Simulation summary

We ran r2SCAN ΔSCF on r2SCAN+rVV10 geometries on a surface Ti atom (bonded to 5 N, and to N of the adsorbate; 0.2 Å above the adsorbate-free surface's top heavy atom) beside the adsorbed product of the step NH3 → NH2* + H* (NH3 dissociates at a bond to H) on bare TiN(100) (coverage 0.86 per nm²) (remark: its lab check passed, but had no case like this; the program warned about the relaxation's electronic state; the product may have lower forms) and found that its core-level Ti 2p3/2 binding-energy shift (relative to the substrate's own line) is 0.68 eV, its initial-state part of the Ti 2p3/2 shift (relative to the substrate's own line) is 0.59 eV and its final-state (screening) part of the Ti 2p3/2 shift (relative to the substrate's own line) is 0.09 eV.